We ran DFT (r2SCAN) on Ti2ZnGa3 (Cmmm) and found that its interband contribution to ε2 at 0.5 eV is 30, its interband contribution to ε2 at 0.75 eV is 24, its interband contribution to ε2 at 1 eV is 25, its interband contribution to ε2 at 1.25 eV is 27, its interband contribution to ε2 at 1.5 eV is 21 and its interband contribution to ε2 at 2 eV is 20.

We ran DFT (r2SCAN) on Sr2MgIn3 (Cm) and found that its interband contribution to ε2 at 0.5 eV is 23, its interband contribution to ε2 at 0.75 eV is 28, its interband contribution to ε2 at 1 eV is 23, its interband contribution to ε2 at 1.25 eV is 19, its interband contribution to ε2 at 1.5 eV is 28 and its interband contribution to ε2 at 2 eV is 26.

We ran DFT (r2SCAN) on La5Ga2 (Ibam) and found that its interband contribution to ε2 at 0.5 eV is 91, its interband contribution to ε2 at 0.75 eV is 56, its interband contribution to ε2 at 1 eV is 46, its interband contribution to ε2 at 1.25 eV is 37, its interband contribution to ε2 at 1.5 eV is 33 and its interband contribution to ε2 at 2 eV is 26.

When MgGa6Al (P4/mmm) is calculated with DFT (r2SCAN), the interband contribution to ε2 at 3 eV is 15 and the interband contribution to ε2 at 5 eV is 3.3.